A C interstitial in intermetallic Mo₃Pd₂₅In₄ (Fm-3m, no. 225) was studied in r²SCAN, where its binding energy of a single interstitial C atom equals 0.60 eV, its relaxation volume Ω_rel of an interstitial carbon atom equals 4.5 Å3 and its difference in total cell magnetic moment (with minus without one interstitial C atom) equals -0.75 Bohr magnetons.
The (110) facet of (NH₄)₆Tl₃Mg₈RuF₂₇ (P1, no. 1) was studied in r²SCAN (remark: may be polar), where its surface energy per unit area equals 0.75 J m-2.
The (211) facet of Sr₂InAlO₅ (strontium indium aluminum oxide) (Ima2, no. 46) was studied in r²SCAN, where its surface energy per unit area equals 1.28 J m-2.
FeIr8 (I4/mmm) was studied in r²SCAN, where its density equals 20.98 g/cc, its energy above the lowest-energy combination of other phases equals 38 meV per atom, its cohesive energy equals 6.88 eV per atom and its DOS at EF equals 0.87 per eV per atom.